Relaxed structures from a DFT study of perovskite BaTiO3 with 1 Ga for Ti and 1 interstitial H in 8 formula units; lowest arrangement found, stress-free

They can include metastable forms, forms that only their symmetry keeps from distorting, and reference structures, such as a clean host or a free molecule. Many lattices were held, and may come from another functional. Learned potentials proposed many of the starting structures, and made any amorphous part.

A crystal, started in the perovskite structure (8 Ba, 1 Ga, 1 H, 24 O and 7 Ti atoms), loosely relaxed in PBEsol with the lattice free:
41
Lattice="8.0765 -0.0095 0.0246 -0.0095 8.011 -0.0044 0.0246 -0.0044 7.8989" pbc="T T T"
Ti 2.127 2.048 1.944
O 3.974 2.009 1.914
O 1.979 3.979 1.93
O 6.004 4.061 1.941
Ti 6.136 5.923 1.93
O 3.943 6.009 1.922
O 7.993 6.001 1.938
Ti 2.073 6.053 1.907
O 1.974 7.966 1.927
O 6.004 0.048 1.951
Ti 6.103 1.915 2.018
O 7.945 2.001 2.005
O 2.027 1.985 3.879
Ba 0.043 3.998 3.902
Ba 4.014 4.118 3.861
O 1.964 5.992 3.886
O 6.014 6.034 3.91
Ba 4.019 7.895 3.875
Ba 0.041 7.976 3.904
O 5.876 2.031 3.956
H 4.315 2.021 4.955
O 6.063 0.058 5.903
Ga 1.966 1.988 5.882
O 4.01 2.01 5.892
O 8.047 2 5.877
O 1.987 4.046 5.876
O 6.047 4.044 5.897
Ti 6.151 5.911 5.903
Ti 2.097 5.996 5.883
O 3.975 6.011 5.881
O 7.993 6.004 5.904
O 1.982 7.953 5.877
Ti 6.235 1.91 5.988
Ba 4.051 3.998 7.842
Ba 4.048 7.998 7.841
O 1.997 1.982 7.883
O 6.049 2.026 7.856
Ba 0.069 3.982 7.873
O 1.979 5.988 7.866
O 6.019 6.035 7.868
Ba 0.06 7.985 7.873

A crystal, started in the perovskite structure (8 Ba, 1 Ga, 1 H, 24 O and 7 Ti atoms), relaxed in r2SCAN+rVV10 with the lattice free:
41
Lattice="8.108 -0.0065 -0.0244 -0.0065 8.03 -0.0022 -0.0244 -0.0022 7.9297" pbc="T T T"
O 2.003 1.995 0.042
Ba 0.061 4.005 0.011
O 2.004 6.01 0.028
O 6.066 6.06 -0.021
Ba 0.054 8.016 0.012
O 6.067 4.079 1.944
Ti 6.198 5.946 1.921
Ti 2.121 6.083 1.917
O 6.067 0.057 1.951
Ti 6.176 1.929 2.015
O 4.016 2.017 1.952
O 8.023 2.009 1.987
Ti 2.172 2.071 1.988
O 2.023 3.979 1.99
O 3.991 6.027 1.954
O 8.052 6.02 1.951
O 2.019 7.984 1.986
O 6.012 2.042 3.931
Ba 4.094 4.123 3.895
O 6.065 6.054 3.936
Ba 4.091 7.926 3.9
O 2.115 1.995 3.981
Ba 0.068 4.008 3.959
O 2 6.01 3.966
Ba 0.067 8.01 3.96
H 3.742 2.015 4.985
O 6.071 0.066 5.909
O 4.018 2.024 5.912
O 8.049 2.013 5.905
O 6.065 4.073 5.911
Ti 6.185 5.938 5.909
Ti 2.114 6.016 5.9
O 3.985 6.033 5.933
O 8.021 6.029 5.928
Ti 6.204 1.922 5.959
Ga 1.893 1.997 6.003
O 1.985 4.054 5.962
O 1.982 7.987 5.962
Ba 4.056 0.001 7.884
O 6.03 2.037 7.854
Ba 4.052 4.015 7.882

A crystal, started in the perovskite structure (8 Ba, 1 Ga, 1 H, 24 O and 7 Ti atoms), relaxed in PBEsol with the lattice free:
41
Lattice="8.0654 0.0132 -0.0386 0.013 8.0162 -0.0031 -0.0382 -0.0032 7.909" pbc="T T T"
O 1.995 2.02 0.043
O 2.01 6.033 0.018
O 6.051 6.014 -0.028
O 4.009 2.018 1.942
Ti 6.145 2.126 1.903
O 6.043 3.991 1.939
O 3.996 6.03 1.938
O 8.034 6.035 1.928
Ti 2.117 6.12 1.899
Ti 6.171 6.128 1.882
O 6.054 7.989 1.932
O 7.998 2.028 1.973
Ti 2.162 2.112 1.971
O 2.024 3.997 1.978
O 2.025 7.999 1.974
Ba 0.067 0.049 3.933
O 5.985 2.008 3.942
Ba 0.076 4.069 3.932
Ba 4.085 4.163 3.87
O 1.999 6.031 3.944
O 6.045 6.019 3.921
Ba 4.095 7.964 3.862
O 2.13 2.02 3.975
H 3.63 2.045 4.943
Ti 6.152 2.132 5.845
O 3.989 2.024 5.869
O 7.995 2.031 5.878
O 6.033 3.985 5.891
O 1.969 4.075 5.945
O 3.98 6.036 5.906
O 7.992 6.043 5.894
Ti 2.103 6.052 5.868
Ti 6.151 6.139 5.858
O 1.974 7.99 5.943
O 6.035 8 5.894
Ga 1.867 2.046 5.992
Ba 4.023 0.053 7.84
Ba 4.028 4.063 7.839
Ba 0.018 0.047 7.905
O 5.984 2.011 7.864
Ba 0.032 4.07 7.902

A crystal, started in the perovskite structure (8 Ba, 1 Ga, 1 H, 24 O and 7 Ti atoms), relaxed in LDA with the lattice free:
41
Lattice="7.9643 -0.0072 -0.0339 -0.0071 7.9216 -0.0004 -0.0335 -0.0004 7.8516" pbc="T T T"
Ba 0.044 3.944 0.014
O 1.977 5.946 0.02
Ba 0.046 7.895 0.015
O 1.971 1.988 0.051
O 5.967 0.033 1.922
O 3.968 1.993 1.929
O 5.967 4 1.917
Ti 2.06 5.885 1.909
O 3.949 5.949 1.929
Ti 6.064 5.875 1.906
O 7.935 5.948 1.922
O 1.994 0.022 1.973
Ti 2.111 1.924 1.967
Ti 6.049 1.912 1.972
O 7.915 1.987 1.965
O 1.987 3.991 1.971
O 5.913 2 3.887
Ba 0.057 3.946 3.923
Ba 4.024 4.048 3.854
O 1.967 5.945 3.92
O 5.968 5.957 3.884
Ba 4.019 7.8 3.86
Ba 0.056 7.894 3.925
O 2.114 1.986 3.955
H 3.551 1.971 4.891
O 5.954 0.035 5.843
O 3.938 1.986 5.813
O 7.895 1.982 5.838
O 5.948 3.991 5.847
Ti 6.061 1.903 5.875
O 1.941 4.003 5.91
Ti 2.048 5.933 5.853
O 3.936 5.944 5.87
Ti 6.046 5.866 5.854
O 7.896 5.94 5.861
O 1.939 7.885 5.91
Ga 1.844 1.971 5.964
O 5.908 1.995 7.779
Ba 3.968 3.939 7.8
O 5.935 5.962 7.82
Ba 3.966 7.903 7.802
